Simulation summary

Crystal & Symmetry & Theory & Result \\
\hline
AgLaTe₂ & P2₁2₁2₁, no. 19 & DFT-HSE06 & average volume per atom 33.2 A^3/atom \\
BiSn₂Sr & P4/mmm, no. 123 & DFT-HSE06 & calculated band-gap energy 0.00 eV \\